In$_2$AlGaSe$_4$ [P1]
functional: SevenNet-l3i5 (machine-learned potential)
bulk modulus: 20 GPa

Cu$_2$AgAu [P2/m]
functional: EAM (force field)
bulk modulus: 135 GPa

PdCo$_2$InSb [P3m1]
functional: HSE06
bulk modulus: 136 GPa

Zr$_3$AuZn$_2$ [P4/mmm]
functional: MACE-MPA-0 (machine-learned potential)
bulk modulus: 104 GPa

CsTlHfF$_6$ [P312]
functional: PBEsol
bulk modulus: 16 GPa

NaSrScF$_6$ [P312]
functional: PBEsol
bulk modulus: 52 GPa

elemental iron [Fm$\bar{3}$m], at 5 gigapascals
functional: PBEsol
remark: doubtful
bulk modulus: 343 GPa
measured: Fe (α, bcc, Im-3m) at ambient pressure: bulk modulus 173 GPa (single crystal, 298 K, derived from measured single-crystal elastic constants)

AgLi$_2$PS$_4$ [I$\bar{4}$2m]
functional: PBEsol
bulk modulus: 43 GPa